Ruthenium on the zirconium site in monoclinic zirconia in P2_1/c, No. 14 (charge -1, spin 1/2, about C1 symmetry, nucleus: O with 3 Zr at 2.13 to 2.28 Å and 1 Ru at 2.23 Å, 2.23 Å from the atom with the most spin) was studied in HSE06, where its ¹⁷O A-tensor eigenvalue of smallest magnitude equals -2.47 MHz, its principal component of A(¹⁷O) with the second-largest magnitude equals -3.44 MHz, its ¹⁷O A-tensor eigenvalue of largest magnitude equals -9.12 MHz and its core spin-polarisation contribution to A_iso(¹⁷O) equals 0.53 MHz.
A defect pair of fluorine on the oxygen site and carbon on the oxygen site in alpha-alumina (charge 0, spin 1/2, about C1 symmetry, nucleus: O with 4 Al at 1.82 to 1.98 Å, 2.78 Å from the atom with the most spin) was studied in HSE06, where its ¹⁷O A-tensor eigenvalue of smallest magnitude equals -19.3 MHz, its principal component of A(¹⁷O) with the second-largest magnitude equals -19.3 MHz, its ¹⁷O A-tensor eigenvalue of largest magnitude equals -34.8 MHz and its core spin-polarisation contribution to A_iso(¹⁷O) equals 3.71 MHz.